[r2SCAN+rVV10] hydrogenated amorphous silicon carbonitride (SiCN:H) with 39% H (modelled as Si36N22C28H54), reaction Si-H + HBr → Si-Br + H2 of one molecule with one Si-H bond, at one 1.47 Å bond picked as typical, with the attacked Si bonded to 1 H and 3 N, and the leaving H to 1 Si, in the product (remark: the glass is a bond-switching model): Bader effective charge of the Si being attacked = 2.98 e, Bader charge of the molecule-derived Br = -0.70 e
[r2SCAN+rVV10] organosilica glass (SiCOH) with Si:CH3 = 3:2 (model composition Si27C18O45H54), reaction Si-O + HF → Si-F + H-O of one molecule with one Si-O bond, TS structure, for one Si–O bond (1.63 Å, Si–O–Si angle 134°) chosen for a low-lying TS, with 3 O and 1 C around the attacked Si and 2 Si around the leaving O (remark: the glass is a bond-switching model; the highest of 2 saddles): Bader effective charge of the Si being attacked = 3.13 e, Bader charge on the leaving O atom = -1.57 e, Bader charge of the molecule-derived F = -0.82 e, Bader charge on the transferred H atom = 0.68 e
[r2SCAN+rVV10] amorphous SiC:H with a hydrogen content of 42 at.% (simulation cell Si40C44H60), reaction Si-C + HF → Si-F + H-C of one molecule with one Si-C bond, at one 1.92 Å bond picked as typical, with the attacked Si bonded to 4 C, and the leaving C to 2 H and 2 Si at angles of 103°, 109° and 120° to the bond, before the molecule comes (remark: the glass is a bond-switching model): Bader effective charge of the Si being attacked = 2.67 e, Bader charge on the leaving C atom = -1.38 e
[r2SCAN+rVV10] amorphous SiO2, reaction Si-O + HCl → Si-Cl + H-O of one molecule with one Si-O bond, at one 1.62 Å bond picked for a low transition state, with the attacked Si bonded to 4 O, and the leaving O to 2 Si at an angle of 128° to the bond, with the molecule beside it, before it reacts (remark: a learned potential made the glass): Bader effective charge of the Si being attacked = 3.26 e, Bader charge on the leaving O atom = -1.62 e, Bader charge of the molecule-derived Cl = -0.32 e, Bader charge on the transferred H atom = 0.33 e